Simulation summary

crystal & case & theory & remark & result \\
\hline
N on O's site in amorphous In-Ga-Zn oxide (In:Ga:Zn = 3:1:1) & mean over sites, Fermi level at the conduction band minimum, against ½N2 and ½O2 & DD-PBE0 & a learned potential made the glass; not checked against measurements, and a related check on crystals missed; a single hole may be bound too weakly & formation energy in charge state 0 4.66 eV \\
ring-C5 adsorbed on Mo(110) & ring-C5: a ring of bare carbon atoms & optB88-vdW//rev-vdW-DF2 & the same calculation in rev-vdW-DF2 missed its lab check & formation energy relative to CH₄(g) and H₂(g) 7.19 eV \\
COOH on CO/Ru(0001) at a precoverage of 9.8 CO/nm² & 1.02 nm² cell & r²SCAN+rVV10//rev-vdW-DF2 & the same calculation in rev-vdW-DF2 missed its lab check on clean surfaces & ΔEf (vs. H₂O(g), CH₄(g), H₂(g)) 1.37 eV; change in adsorption energy relative to the clean surface (positive = weaker binding) 0.27 eV \\
an interstitial H2 molecule in amorphous In-Zn oxide (In:Zn = 1:1) & mean over sites beside voids, Fermi level at the conduction band minimum, against H2 gas & DD-PBE0 & a learned potential made the glass; not checked against measurements & formation energy of the 0 charge state without dissociation of H₂ 0.28 eV \\
missing O atom near the interface of amorphous Al₂O₃ with amorphous In₃GaZn₂O₈ & 1.2 Å into the amorphous Al2O3 from interface 1, at a site bonded to 3 Al, Fermi level at the VBM of amorphous In3GaZn2O8, against O2 molecules & HISS & one site in one model; not converged with the cell's size; a lower structure may be missing; not checked against measurements & defect formation energy in charge state +2 -2.52 eV \\
substitutional N on the O site in amorphous Ga-Zn-O (Ga:Zn = 1:2) & at an O site originally bonded to Ga at 1.85 Å, Zn at 1.97 Å, Zn at 2.02 Å, Zn at 2.12 Å, Fermi level at the conduction band minimum, against ½N2 and ½O2 & DD-PBE0 & a learned potential made the glass; not checked against measurements, and a related check on crystals missed; one site in one model & formation energy in charge state +1 7.00 eV; formation energy in charge state -1 3.62 eV \\
TiNF₂ adsorbed on the N/Ti-terminated TiN(100) surface & - & optB88-vdW//rev-vdW-DF2 & the same calculation in rev-vdW-DF2 missed its lab check & reaction energy to form it from solid titanium and gaseous HF, NH₃ and H₂ -4.81 eV \\
nitrogen vacancy near the interface of silicon (001) with Si₃N₄ & 2.3 Å into the amorphous Si3N4 from interface 2, at a site bonded to 3 Si, Fermi level at the VBM of Si, against N2 molecules & HISS & one site in one model; includes a wider rearrangement of the stack; not checked against measurements & defect formation energy in charge state +1 3.00 eV \\
Mo(CH3C(CH2)(CH3)N) adsorbed on Si-terminated tetragonal MoSi2(112) & - & r²SCAN+rVV10//rev-vdW-DF2 & the same calculation in rev-vdW-DF2 missed its lab check & reaction energy to form it from solid molybdenum and gaseous CH₄, NH₃ and H₂ 2.94 eV \\
CH3NC(CH2)NCH3 adsorbed on Si-terminated CoSi2(111) precovered with 5.4 Cl per nm² & 1.12 nm² cell & RPBE//rev-vdW-DF2 & the same calculation in rev-vdW-DF2 missed its lab check on clean surfaces; the surface itself rearranges; the layer has a lower arrangement that the search missed & ΔEf (vs. CH₄(g), NH₃(g), H₂(g)) 4.97 eV; change in adsorption energy relative to the clean surface (positive = weaker binding) -0.81 eV \\
N on O's site in amorphous In2O3 & at an O site originally bonded to In at 2.07 Å, In at 2.08 Å, In at 2.14 Å, Fermi level at the conduction band minimum, against ½N2 and ½O2 & HSE06 & a learned potential made the glass; not checked against measurements, and a related check on crystals missed; one site in one model & formation energy in charge state +1 5.06 eV; formation energy in charge state -1 4.65 eV \\
CH₃C(CH)CH adsorbed on the Al/Ni-terminated NiAl(110) surface & - & r²SCAN+rVV10//rev-vdW-DF2 & the same calculation in rev-vdW-DF2 missed its lab check & formation energy relative to CH₄(g) and H₂(g) 4.42 eV \\
atomic Ru adsorbed on Al-terminated RuAl(100) precovered with 7.4 Al per nm² & 1.07 nm² cell & r²SCAN+rVV10//rev-vdW-DF2 & the same calculation in rev-vdW-DF2 missed its lab check on clean surfaces & formation energy, Ru(s) reference 0.15 eV; change in adsorption energy relative to the clean surface (positive = weaker binding) -1.67 eV \\
SiHCH3 adsorbed on Si-terminated C49-TiSi2(021) (axes a < c < b) & - & RPBE//rev-vdW-DF2 & the same calculation in rev-vdW-DF2 missed its lab check & ΔEf (vs. CH₄(g), SiH₄(g), H₂(g)) 0.15 eV \\
F_i in a melt-quenched a-InGaZnO₄ model, dT/dt = -3 K/ps during the quench & at a site where it rests at charge -1 as a fluoride ion, with F bonded to In at 2.12 Å, In at 2.22 Å, Fermi level at the conduction band minimum, against ½F2 & DD-PBE0 & a learned potential made the glass; not checked against measurements; one site in one model & formation energy in charge state -1 -3.54 eV \\
cyclo[C(CHCH2)CCCHCH] adsorbed on Si-terminated NiSi2(111) & - & r²SCAN+rVV10//rev-vdW-DF2 & the same calculation in rev-vdW-DF2 missed its lab check & formation energy relative to CH₄(g) and H₂(g) 9.08 eV \\